First-principles data

monoclinic AlCa₂O₆Pt (No. 14) by r2SCAN meta-GGA -> lattice vibrational free energy at 50 K 67 meV/atom, lattice vibrational free energy at 100 K 66 meV/atom, lattice vibrational free energy at 200 K 59 meV/atom, lattice vibrational free energy at 298 K 44 meV/atom, lattice vibrational free energy at 600 K -36 meV/atom, lattice vibrational free energy at 1000 K -199 meV/atom
trigonal BiMg₃Sb (No. 156) by r²SCAN+rVV10 -> lattice vibrational free energy at 50 K 26 meV/atom, lattice vibrational free energy at 100 K 20 meV/atom, lattice vibrational free energy at 200 K -4 meV/atom, lattice vibrational free energy at 298 K -39 meV/atom, lattice vibrational free energy at 600 K -190 meV/atom, lattice vibrational free energy at 1000 K -450 meV/atom
orthorhombic Al₄RaS₇ (No. 31) by r2SCAN meta-GGA -> lattice vibrational free energy at 50 K 48 meV/atom, lattice vibrational free energy at 100 K 45 meV/atom, lattice vibrational free energy at 200 K 30 meV/atom, lattice vibrational free energy at 298 K 6 meV/atom, lattice vibrational free energy at 600 K -107 meV/atom, lattice vibrational free energy at 1000 K -315 meV/atom
monoclinic CaF₅Mo (No. 15) by r²SCAN+U -> lattice vibrational free energy at 50 K 48 meV/atom, lattice vibrational free energy at 100 K 45 meV/atom, lattice vibrational free energy at 200 K 31 meV/atom, lattice vibrational free energy at 298 K 8 meV/atom, lattice vibrational free energy at 600 K -102 meV/atom, lattice vibrational free energy at 1000 K -305 meV/atom
rhombohedral gadolinium oxide (No. 167) by r2SCAN meta-GGA -> lattice vibrational free energy at 50 K 51 meV/atom, lattice vibrational free energy at 100 K 49 meV/atom, lattice vibrational free energy at 200 K 37 meV/atom, lattice vibrational free energy at 298 K 16 meV/atom, lattice vibrational free energy at 600 K -88 meV/atom, lattice vibrational free energy at 1000 K -282 meV/atom
rhombohedral IrO₆ScSr₃ (No. 167) by r2SCAN meta-GGA -> lattice vibrational free energy at 50 K 56 meV/atom, lattice vibrational free energy at 100 K 54 meV/atom, lattice vibrational free energy at 200 K 44 meV/atom, lattice vibrational free energy at 298 K 25 meV/atom, lattice vibrational free energy at 600 K -71 meV/atom, lattice vibrational free energy at 1000 K -255 meV/atom
NiSi2P3 (Imm2) by r2SCAN meta-GGA -> lattice vibrational free energy at 50 K 58 meV/atom, lattice vibrational free energy at 100 K 56 meV/atom, lattice vibrational free energy at 200 K 47 meV/atom, lattice vibrational free energy at 298 K 29 meV/atom, lattice vibrational free energy at 600 K -62 meV/atom, lattice vibrational free energy at 1000 K -240 meV/atom
monoclinic Se₄V₃ (No. 12) by r2SCAN meta-GGA -> lattice vibrational free energy at 50 K 33 meV/atom, lattice vibrational free energy at 100 K 31 meV/atom, lattice vibrational free energy at 200 K 14 meV/atom, lattice vibrational free energy at 298 K -13 meV/atom, lattice vibrational free energy at 600 K -139 meV/atom, lattice vibrational free energy at 1000 K -365 meV/atom
tetragonal tricopper silicide (No. 139) by r2SCAN meta-GGA -> lattice vibrational free energy at 50 K 34 meV/atom, lattice vibrational free energy at 100 K 31 meV/atom, lattice vibrational free energy at 200 K 15 meV/atom, lattice vibrational free energy at 298 K -11 meV/atom, lattice vibrational free energy at 600 K -136 meV/atom, lattice vibrational free energy at 1000 K -359 meV/atom
tetragonal pentaniobium trisilicide (No. 140) by r2SCAN meta-GGA -> lattice vibrational free energy at 50 K 44 meV/atom, lattice vibrational free energy at 100 K 42 meV/atom, lattice vibrational free energy at 200 K 30 meV/atom, lattice vibrational free energy at 298 K 9 meV/atom, lattice vibrational free energy at 600 K -98 meV/atom, lattice vibrational free energy at 1000 K -299 meV/atom
orthorhombic CuGeTi (No. 62) by r2SCAN meta-GGA -> lattice vibrational free energy at 50 K 35 meV/atom, lattice vibrational free energy at 100 K 33 meV/atom, lattice vibrational free energy at 200 K 17 meV/atom, lattice vibrational free energy at 298 K -9 meV/atom, lattice vibrational free energy at 600 K -131 meV/atom, lattice vibrational free energy at 1000 K -352 meV/atom
monoclinic CoO₁₂Ru₂Sr₆ (No. 12) by r²SCAN+U -> lattice vibrational free energy at 50 K 54 meV/atom, lattice vibrational free energy at 100 K 52 meV/atom, lattice vibrational free energy at 200 K 40 meV/atom, lattice vibrational free energy at 298 K 20 meV/atom, lattice vibrational free energy at 600 K -82 meV/atom, lattice vibrational free energy at 1000 K -273 meV/atom
hexagonal chromium titanium aluminum carbide (No. 194) by r2SCAN meta-GGA -> lattice vibrational free energy at 50 K 73 meV/atom, lattice vibrational free energy at 100 K 72 meV/atom, lattice vibrational free energy at 200 K 66 meV/atom, lattice vibrational free energy at 298 K 53 meV/atom, lattice vibrational free energy at 600 K -22 meV/atom, lattice vibrational free energy at 1000 K -176 meV/atom
orthorhombic indium monosulfide (No. 58) by r2SCAN meta-GGA -> lattice vibrational free energy at 50 K 32 meV/atom, lattice vibrational free energy at 100 K 27 meV/atom, lattice vibrational free energy at 200 K 7 meV/atom, lattice vibrational free energy at 298 K -24 meV/atom, lattice vibrational free energy at 600 K -162 meV/atom, lattice vibrational free energy at 1000 K -404 meV/atom
orthorhombic Cu₃O₆Sc (No. 65) by r2SCAN meta-GGA -> lattice vibrational free energy at 50 K 69 meV/atom, lattice vibrational free energy at 100 K 68 meV/atom, lattice vibrational free energy at 200 K 61 meV/atom, lattice vibrational free energy at 298 K 47 meV/atom, lattice vibrational free energy at 600 K -32 meV/atom, lattice vibrational free energy at 1000 K -192 meV/atom
rhombohedral IrO₆Sr₃Y (No. 167) by r2SCAN meta-GGA -> lattice vibrational free energy at 50 K 53 meV/atom, lattice vibrational free energy at 100 K 51 meV/atom, lattice vibrational free energy at 200 K 40 meV/atom, lattice vibrational free energy at 298 K 20 meV/atom, lattice vibrational free energy at 600 K -80 meV/atom, lattice vibrational free energy at 1000 K -270 meV/atom
monoclinic terbium disulfide (No. 14) by r2SCAN meta-GGA -> lattice vibrational free energy at 50 K 36 meV/atom, lattice vibrational free energy at 100 K 33 meV/atom, lattice vibrational free energy at 200 K 16 meV/atom, lattice vibrational free energy at 298 K -11 meV/atom, lattice vibrational free energy at 600 K -136 meV/atom, lattice vibrational free energy at 1000 K -360 meV/atom
orthorhombic rhodium tetrafluoride (No. 43) by r2SCAN meta-GGA -> lattice vibrational free energy at 50 K 59 meV/atom, lattice vibrational free energy at 100 K 57 meV/atom, lattice vibrational free energy at 200 K 46 meV/atom, lattice vibrational free energy at 298 K 27 meV/atom, lattice vibrational free energy at 600 K -70 meV/atom, lattice vibrational free energy at 1000 K -254 meV/atom
TbNbO4 (C2/c) by r2SCAN meta-GGA -> lattice vibrational free energy at 50 K 67 meV/atom, lattice vibrational free energy at 100 K 66 meV/atom, lattice vibrational free energy at 200 K 56 meV/atom, lattice vibrational free energy at 298 K 39 meV/atom, lattice vibrational free energy at 600 K -48 meV/atom, lattice vibrational free energy at 1000 K -219 meV/atom
chalcopyrite zinc germanium arsenide by r2SCAN meta-GGA -> lattice vibrational free energy at 50 K 32 meV/atom, lattice vibrational free energy at 100 K 28 meV/atom, lattice vibrational free energy at 200 K 10 meV/atom, lattice vibrational free energy at 298 K -19 meV/atom, lattice vibrational free energy at 600 K -152 meV/atom, lattice vibrational free energy at 1000 K -387 meV/atom
half-Heusler IrSbTi (No. 216) by r2SCAN meta-GGA -> lattice vibrational free energy at 50 K 33 meV/atom, lattice vibrational free energy at 100 K 30 meV/atom, lattice vibrational free energy at 200 K 13 meV/atom, lattice vibrational free energy at 298 K -14 meV/atom, lattice vibrational free energy at 600 K -141 meV/atom, lattice vibrational free energy at 1000 K -369 meV/atom
monoclinic magnesium tetrafluoroborate (No. 12) by r²SCAN+rVV10 -> lattice vibrational free energy at 50 K 85 meV/atom, lattice vibrational free energy at 100 K 83 meV/atom, lattice vibrational free energy at 200 K 73 meV/atom, lattice vibrational free energy at 298 K 57 meV/atom, lattice vibrational free energy at 600 K -27 meV/atom, lattice vibrational free energy at 1000 K -189 meV/atom
triclinic CrIn₂O₆Zn (No. 1) by r²SCAN+U -> lattice vibrational free energy at 50 K 64 meV/atom, lattice vibrational free energy at 100 K 63 meV/atom, lattice vibrational free energy at 200 K 54 meV/atom, lattice vibrational free energy at 298 K 37 meV/atom, lattice vibrational free energy at 600 K -50 meV/atom, lattice vibrational free energy at 1000 K -221 meV/atom
ZnGa2Se4 (P-42m) by r2SCAN meta-GGA -> lattice vibrational free energy at 50 K 29 meV/atom, lattice vibrational free energy at 100 K 24 meV/atom, lattice vibrational free energy at 200 K 4 meV/atom, lattice vibrational free energy at 298 K -28 meV/atom, lattice vibrational free energy at 600 K -169 meV/atom, lattice vibrational free energy at 1000 K -414 meV/atom
BiCrSe3 (P21/m) by r²SCAN+rVV10 -> lattice vibrational free energy at 50 K 25 meV/atom, lattice vibrational free energy at 100 K 20 meV/atom, lattice vibrational free energy at 200 K -3 meV/atom, lattice vibrational free energy at 298 K -38 meV/atom, lattice vibrational free energy at 600 K -187 meV/atom, lattice vibrational free energy at 1000 K -445 meV/atom
orthorhombic CdMg₂Se₂Te (No. 36) by r²SCAN+rVV10 -> lattice vibrational free energy at 50 K 28 meV/atom, lattice vibrational free energy at 100 K 23 meV/atom, lattice vibrational free energy at 200 K 0.0 meV/atom, lattice vibrational free energy at 298 K -34 meV/atom, lattice vibrational free energy at 600 K -181 meV/atom, lattice vibrational free energy at 1000 K -435 meV/atom
monoclinic yttrium disilicide (No. 12) by r2SCAN meta-GGA -> lattice vibrational free energy at 50 K 44 meV/atom, lattice vibrational free energy at 100 K 42 meV/atom, lattice vibrational free energy at 200 K 30 meV/atom, lattice vibrational free energy at 298 K 8 meV/atom, lattice vibrational free energy at 600 K -101 meV/atom, lattice vibrational free energy at 1000 K -303 meV/atom
monoclinic O₆PdRb₂Tl₂ (No. 12) by r2SCAN meta-GGA -> lattice vibrational free energy at 50 K 50 meV/atom, lattice vibrational free energy at 100 K 47 meV/atom, lattice vibrational free energy at 200 K 32 meV/atom, lattice vibrational free energy at 298 K 9 meV/atom, lattice vibrational free energy at 600 K -102 meV/atom, lattice vibrational free energy at 1000 K -307 meV/atom
triclinic O₁₂S₃V (No. 2) by r²SCAN+rVV10 -> lattice vibrational free energy at 50 K 93 meV/atom, lattice vibrational free energy at 100 K 91 meV/atom, lattice vibrational free energy at 200 K 82 meV/atom, lattice vibrational free energy at 298 K 67 meV/atom, lattice vibrational free energy at 600 K -12 meV/atom, lattice vibrational free energy at 1000 K -166 meV/atom
tetragonal AsMnV (No. 129) by r2SCAN meta-GGA -> lattice vibrational free energy at 50 K 36 meV/atom, lattice vibrational free energy at 100 K 34 meV/atom, lattice vibrational free energy at 200 K 18 meV/atom, lattice vibrational free energy at 298 K -7 meV/atom, lattice vibrational free energy at 600 K -128 meV/atom, lattice vibrational free energy at 1000 K -347 meV/atom
rhombohedral TbTe₂Tl (No. 166) by r²SCAN+rVV10 -> lattice vibrational free energy at 50 K 13 meV/atom, lattice vibrational free energy at 100 K 3 meV/atom, lattice vibrational free energy at 200 K -32 meV/atom, lattice vibrational free energy at 298 K -79 meV/atom, lattice vibrational free energy at 600 K -269 meV/atom, lattice vibrational free energy at 1000 K -580 meV/atom
monoclinic Fe₂O₁₂Se₄Sr (No. 10) by r²SCAN+U -> lattice vibrational free energy at 50 K 66 meV/atom, lattice vibrational free energy at 100 K 64 meV/atom, lattice vibrational free energy at 200 K 53 meV/atom, lattice vibrational free energy at 298 K 34 meV/atom, lattice vibrational free energy at 600 K -59 meV/atom, lattice vibrational free energy at 1000 K -237 meV/atom